DFT (r2SCAN) run on RuRhPt (space group I4mm) finished: Drude plasma energy ħΩ_p = 7.71 eV, Fermi velocity vF (rms) = 6.19 ×10⁵ m/s, electrical resistivity times electron MFP = 5.32 ×10⁻¹⁶ Ω m², lowest Drude plasma frequency = 6.20 eV, highest plasma frequency ωp in any direction = 8.36 eV, resistivity scaling figure of merit ρλ for the best axis = 4.43 ×10⁻¹⁶ Ω m²
DFT (r2SCAN) run on HfMnCo (space group Imma) finished: ΔEf = -0.29 eV per atom
DFT (r2SCAN) run on Y2ScMgN (space group P4/mmm) finished: principal component of the electric field gradient at the magnesium site = 0.58 ×10²¹ V/m², EFG asymmetry parameter η at the Mg site = 0.00, abs(CQ) for Mg = 2.81 MHz, Mg NQR frequency ν_NQR (highest line) = 0.842 MHz, principal component of the electric field gradient at the nitrogen site = -1.49 ×10²¹ V/m², EFG asymmetry parameter η at the N site = 0.00
r2SCAN+U run on CrNbO4 (space group Pbcn) finished: hole effective mass along a = 2.1 m0, hole effective mass along the c axis = 2.5 m0, hole effective mass along b = 3.9 m0